- amorphous InGaZnO4 of low density (5.24 g/cm³), O atom (of a hydroxyl; neighbours Zn at 2.20 Å (which has 4 O), In at 2.21 Å (5 O), In at 2.26 Å (5 O); H at 0.975 Å; 0.97 Å from the defect) at interstitial H (charge +1; as a hydroxyl; nearest metals Zn at 2.6 Å, In at 2.6 Å, In at 2.7 Å, Zn at 2.9 Å and Zn at 3.1 Å): r2SCAN with a full core hole (remark: such values missed their lab check; a learned potential made the glass) shift of the onset of the O K-edge absorption (relative to the same atom without the defect) 2.17 eV, shift of the centroid of the O K-edge absorption (relative to the same atom without the defect) 0.75 eV